DFT results

compound, space group, system, theory, remark, result
InGa3Te2Se2, "R3m, #160", -, SCAN+rVV10, -, orientationally averaged effective hole mass (harmonic average) 0.180 m_e
Cd2MnICl5, "Cm, #8", -, optB86b-vdW, -, net spin moment 0.56 Bohr magnetons per atom
Ge3Si, "P3m1, #156", -, PET-OMAD-S (machine-learned potential), -, V/N 22.0 Å³ per atom
Lu2InSe, "R-3m, #166", lattice fixed to that of Sc2InSe, BLYP, -, DOS near E_F (about ±0.2 eV) 0.427 states/eV per atom; average v_F 5.296 10⁵ m/s
Ge7Si3, "R3m, #160", ε_biax = +0.8% in the (11-20) plane, HSE06, -, "calculated direct gap E_g,dir 1.169 eV; strain-induced change in total energy 1.642 meV/atom; average in-plane normal stress (+ tensile, − compressive) 1.475 GPa"
HfZrTi2Ni4Ge4, "Pm, #6", +3.38% shear deformation between [010] and [001], HSE06, -, calculated bandgap 0.66 eV
LuHf2NbO8, "I-4, #82", -, MACE-MPA-0 (machine-learned potential), without LO-TO splitting, highest optical phonon frequency at Γ 780 cm-1
CsNa2SbSe3S, "Cm, #8", -, PBEsol, -, electron effective mass 0.78 m_e